1. B3-type ZnO with Ca at 33.3% cation-site occupancy, zero stress, one Zn32Ca16O48 special quasirandom structure (SQS): HSE06 on r2SCAN+rVV10 geometries (remark: not checked against measurements) highest filled level relative to the wurtzite phase's (aligned at the anions) -0.03 eV, lowest empty level relative to the wurtzite phase's (aligned at the anions) -0.04 eV
2. hexagonal SiC (silicon carbide) (P63mc, No. 186), interstitial Na at the (5,3) triple Shockley stacking fault on the (0001) plane, 4H stacking, Zhdanov indices ordered towards the Si face, total charge +1 e: HSE06 on r2SCAN geometries (VASP) (remark: not checked against measurements; uncertain by about 0.01 eV from the potential step across the fault) segregation energy (on the lowest site in or beside the fault, negative if bound, from the side of the polar fault on which the guest's energy is lower) 0.193 eV
3. CCHCHCHCCH2CH2CHO + O → CCHCHCHCCH2CH2CO + OH reaction with all species adsorbed on Rh(111): harmonic transition-state theory on optB88-vdW//rev-vdW-DF2 (remark: the same calculation in rev-vdW-DF2 missed its lab check on barriers) log10 of the forward rate constant in s⁻¹ (200 °C, per site at unit coverages) 4.3, log10 of the forward rate constant in s⁻¹ (300 °C, per site at unit coverages) 5.9, log10 of the forward rate constant in s⁻¹ (400 °C, per site at unit coverages) 7.1, log10 of the backward rate constant in s⁻¹ (300 °C, per site at unit coverages) 1.9
4. monoclinic HfO2 (P21/c), Mo on Hf's site, charge +2, atom: Hf with 7 O at 2.03 to 2.22 Å, 4.0 Å from the defect: HSE06 ΔSCF on r2SCAN geometries (remark: such values missed their lab check, which had only other elements; the frozen core may make Hf's shifts 10 to 20% too large) core-level Hf 4f binding-energy shift (relative to the perfect crystal) 0.58 eV
5. gaseous AlMe3(NCMe), name: (acetonitrile)trimethylaluminium: ωB97X-D3(BJ) zero-point energy 4.195 eV
6. Cl on the Rh site at the coincidence interface between RhAl(110) and O-terminated α-quartz SiO2(0001), A = 1.25 nm² per solute, coincidence lattice of 10:6 surface meshes, azimuthal rotation 0°, SiO2 strained by 0.9% and -1.1%: r2SCAN meta-GGA (remark: not checked against measurements; an idealized interface, with no sites tried inside the SiO2; the partner has distorted; the solute relaxes over 1 Å off that site) segregation energy from a substitutional site in bulk RhAl (negative if bound) (most stable site) -6.34 eV
7. F-loss channel forming PO⁻ in DEA to gaseous POF: PBE0-D3(BJ)//ωB97X-D3(BJ) (remark: not checked against measurements) thermochemical threshold energy at 0 K 4.24 eV
8. 2H-MoS2 (P63/mmc), C on S's site next to interstitial H, 2H polytype, at the measured lattice, charge -1, C3v symmetry, local vibrational mode: the 3rd highest of 5: r2SCAN meta-GGA share of the mode's kinetic energy (on the defect's C) 0.83, share of the mode's kinetic energy (on the defect's H) 0.07, share of the mode's kinetic energy (on a Mo 2.12 Å from the defect's C, the highest in share of 3 such) 0.03, share of the mode's kinetic energy (on a Mo 2.12 Å from the defect's C, the 2nd highest in share of 3 such) 0.03, share of the mode's kinetic energy (on a Mo 2.12 Å from the defect's C, the 3rd highest in share of 3 such) 0.03, angle of the motion from the c axis (for the defect's C) 0 degrees